Ga3AlNSbAs2 (space group Pm) | DFT-PBEsol | formation energy per atom -0.2 eV/atom
Ti2SnS6 (space group P-3m1) | rVV10 (remark: doubtful: the gap is so narrow that the bands may be inverted) | m_e* 0.73 m_e
Ga3AlP2As2 (space group Pmm2) | r2SCAN+D3(BJ) (remark: without LO-TO splitting) | highest Γ-point phonon frequency 434 cm⁻¹
Ca3Fe2O5 (space group Immm) | DFT (r2SCAN) | electronic DOS in a window of about ±0.2 eV centered on the Fermi energy 0.257 states/eV per atom | spin polarization P close to the Fermi level -76.44 %